- Ti at the Σ5 (210)[001] symmetric tilt grain boundary in bcc Mo, 1.13 solute atoms/nm²: r2SCAN meta-GGA (remark: this method missed its lab check; the solute's site lies off the boundary plane) strongest-binding-site segregation energy, relative to the most stable site in bulk Mo (negative if bound) 0.04 eV